DFT results

formula & symmetry & case & functional & remark & ionization potential [eV] & measured \\
\hline
YScIn₂N₄ & I-4m2 & (100) surface, 4.7 Å thin film & r2SCAN & - & 4.06 & - \\
silicon carbide & R3m & sheet, 2-layer-thick film & rVV10 & doubtful & 4.87 & SiC (cubic, F-43m): ionisation energy = 7 eV (photoemission threshold) \\
MgSnFeF6 & C2 & (100) surface, 5.3 Å film & HSE12s & - & 6.65 & - \\
In₂Al₃P₃Sb₂ & R3m & (11-20) surface, 6.2 Å thin film & PBEsol & - & 5.06 & - \\